According to GGA-PBEsol, Sc6IrAs2 in P-62m has an elastic constant C33 of 130.3 GPa, an elastic constant C44 of 66.26 GPa, a Poisson's ratio νH in the Hill approximation of 0.293, an isotropic aggregate VP of 5.167 km s⁻¹, a shear sound speed (polycrystalline) of 2.795 km s⁻¹ and a θD^el of 344.5 K.
According to GGA-PBEsol, HgPb3Te4 in Pm-3m has an average volume per atom of 31.9 Å³ per atom.
At the WC level, neutral antisite hafnium on the titanium sublattice (Hf_{Ti}) in ordered Hf0.25Zr0.5Ti0.25N in P3m1 (32 atoms per supercell) shows a near-Fermi-level density of states (DOS, window half-width ≈ 0.4 eV) of 0.287 states/eV per atom.
At the r2SCAN meta-GGA level, an aluminum dopant on a gallium site (Al_{Ga}) in YAu2Ga2 in I4/mmm (substitution level 1/10) shows an a-axis lattice constant of 4.041 Å, a unit-cell edge length c of 12.07 Å, a mean dopant–neighbour distance over the 8 closest atoms of 2.718 Å and a ΔV/V (per-atom volumes) of -0.049 %.
According to r2SCAN meta-GGA, an indium dopant on an aluminum site (In_{Al}) in Cr3Al in Pm-3n (doped with 12.5% indium) has an a-axis lattice constant of 4.588 Å, a mean dopant–neighbour distance over the 12 closest atoms of 2.632 Å and a ΔV/V (per-atom volumes) of 1.702 %.
At the GGA-PBEsol level, YNi3AlTl in Imma shows a ΔHf of -0.32 eV per atom.
According to HSE06 hybrid DFT, Mg2Cd2ZnS5 in Cm has a shortest interatomic distance of 2.356 Å.
At the HSE06 hybrid DFT level, a neutral missing sulfur atom (v_{S}) in a sheet of ordered NiSe0.5S1.5 (36 atoms per supercell) shows a vertical distance between the top and bottom atoms of 2.742 Å, a mean outward NN displacement Δr around the defect of 0.049 Å and a largest displacement of a host atom of 0.091 Å.